Simulation summary

Compound & Case & Theory & Remark & l = 0 component of the spin population in the atom's PAW augmentation sphere [electrons] & α minus β p-electron population in the atom's PAW sphere [electrons] & d-projected spin population within the atomic PAW sphere [electrons] \\
\hline
a-In–Ga–Zn–O with cation ratio In:Ga:Zn = 4:1:1 & In atom (neighbours O at 2.11, 2.12, 2.14, 2.19, 2.24 and 2.38 Å; nearest metal In at 3.13 Å; 4.39 Å from the defect) at an O vacancy with one H 2.0 Å away (charge 0; as H on metal; the missing O was bonded to 3 In and 1 Zn; the metals nearest to the vacant site are In at 1.9 Å, Ga at 1.9 Å, In at 2.5 Å, In at 3.0 Å and Zn at 3.0 Å) & HSE06 on r²SCAN geometries & a learned potential made the glass; the structure isn't a minimum in HSE06; it may ionize in a larger cell; this form is never the stable one in HSE06 & 0.001 & 0.000 & 0.000 \\
a-In–Ga–Zn–O with cation ratio In:Ga:Zn = 2:1:3 & Zn atom (neighbours O at 1.94, 1.95, 1.97 and 2.06 Å; nearest metal In at 3.06 Å; 2.56 Å from the defect) at an O vacancy with one H 2.1 Å away (charge 0; as H on metal; the missing O was bonded to 2 In, 1 Ga and 1 Zn; the metals nearest to the vacant site are In at 1.7 Å, In at 1.8 Å, Ga at 2.5 Å, Zn at 2.6 Å and Zn at 3.2 Å) & r2SCAN & a learned potential made the glass; this form is never the stable one in HSE06 & -0.002 & -0.002 & 0.005 \\
amorphous oxide of Ga and Zn in the atomic ratio 2:1 & Zn atom (neighbours O at 1.89, 1.93 and 1.96 Å; nearest metal Zn at 2.90 Å; 2.07 Å from the defect) at an O vacancy (charge +1; the missing O was bonded to 2 Ga and 1 Zn; nearest metals Ga at 1.7 Å, Ga at 1.7 Å, Zn at 2.1 Å, Zn at 3.6 Å and Zn at 3.8 Å) & r2SCAN & a learned potential made the glass; this form is never the stable one in HSE06 & -0.001 & 0.007 & 0.013 \\
a-In–Ga–Zn–O with cation ratio In:Ga:Zn = 4:2:3 & In atom (neighbours O at 2.09, 2.10, 2.11, 2.23 and 2.38 Å; nearest metal In at 3.33 Å; 7.32 Å from the defect) at an O vacancy holding one H (charge 0; as H on metal; the missing O was bonded to 3 In; nearest metals In at 2.1 Å, In at 2.2 Å, In at 2.3 Å, Ga at 3.0 Å and Zn at 3.4 Å) & r2SCAN & a learned potential made the glass; it may ionize in a larger cell; this form is never the stable one in HSE06 & 0.003 & 0.000 & 0.000 \\